{"compound": "zirconium titanium silicide ZrTiSi2", "space_group": "Pmn2_1", "system": "hafnium at the zirconium position, -3% biaxial strain in the (001) plane (indexed on the ordered cell), 25% Hf doping", "method": "DFT-PBE", "density of states within about 0.4 eV of the Fermi energy [states/eV per atom]": 0.355}
{"compound": "PtSeTe", "space_group": "P3m1", "system": "aluminum at the platinum position, on 1 of 9 sublattice sites", "method": "rev-vdW-DF2", "density of states within about 0.4 eV of the Fermi energy [states/eV per atom]": 0.309}
{"compound": "4H-niobium(IV) selenide", "method": "DFT (LDA)", "remark": "doubtful", "density of states within about 0.4 eV of the Fermi energy [states/eV per atom]": 0.727}
{"compound": "RbAu5 intermetallic", "space_group": "P6/mmm", "method": "AM05", "remark": "doubtful", "density of states within about 0.4 eV of the Fermi energy [states/eV per atom]": 0.230}
{"compound": "dihafnium sulfide (Hf2S)", "space_group": "P6_3/mmc", "system": "phosphorus at the sulfur position, on 1 of 8 sublattice sites", "method": "DFT-PBE", "density of states within about 0.4 eV of the Fermi energy [states/eV per atom]": 0.369}
{"compound": "titanium molybdenum telluride TiMoTe4", "system": "bismuth at the titanium position in a sheet, 16.7% Bi-doped", "method": "DFT-PBEsol", "density of states within about 0.4 eV of the Fermi energy [states/eV per atom]": 0.655}
{"compound": "SnSi3Ge4", "space_group": "Cm", "system": "boron at the silicon position (site 1 of 3), on 1 of 12 sublattice sites", "method": "DFT-PBEsol", "density of states within about 0.4 eV of the Fermi energy [states/eV per atom]": 0.110}
{"compound": "Ta2Si", "space_group": "I4/mcm", "system": "neutral Ta vacancy, 24-atom cell", "method": "DFT-PBEsol", "density of states within about 0.4 eV of the Fermi energy [states/eV per atom]": 0.582}
{"compound": "Pd12Zr2GeSi3", "space_group": "P-6", "method": "DFT-PBE", "density of states within about 0.4 eV of the Fermi energy [states/eV per atom]": 0.372}
{"compound": "HfTaNbC3", "space_group": "P3m1", "system": "Ti substituting for Hf, 1 in 4", "method": "DFT-PBE", "density of states within about 0.4 eV of the Fermi energy [states/eV per atom]": 0.308}
{"compound": "ZrTiSi4", "space_group": "Amm2", "method": "DFT-PBEsol", "density of states within about 0.4 eV of the Fermi energy [states/eV per atom]": 0.284}
{"compound": "NbMo2CN2", "space_group": "P3m1", "system": "F substituting for C, 1 in 4", "method": "DFT (r2SCAN)", "density of states within about 0.4 eV of the Fermi energy [states/eV per atom]": 0.406}
{"compound": "Mn3Co3Pt2 intermetallic", "space_group": "P4mm", "system": "gold at the platinum position (next to 8 Co and 4 Mn), 12.5% Au-doped", "method": "DFT-PBE", "remark": "not the ground state", "density of states within about 0.4 eV of the Fermi energy [states/eV per atom]": 1.057, "spin polarization near the Fermi level [%]": -32.52, "net spin magnetisation per cell [μB]": 66.25, "largest single-site spin moment (m_max) [μB]": 3.519}
{"compound": "CaMg14Nb", "space_group": "P-6m2", "system": "neutral Ca interstitial, 48-atom cell", "method": "DFT (r2SCAN)", "density of states within about 0.4 eV of the Fermi energy [states/eV per atom]": 0.539}
{"compound": "cubic Laves phase Au2Na", "method": "DFT (LDA)", "density of states within about 0.4 eV of the Fermi energy [states/eV per atom]": 0.246}
{"compound": "LiSb", "space_group": "P4/mmm", "method": "rSCAN", "remark": "doubtful", "density of states within about 0.4 eV of the Fermi energy [states/eV per atom]": 0.324}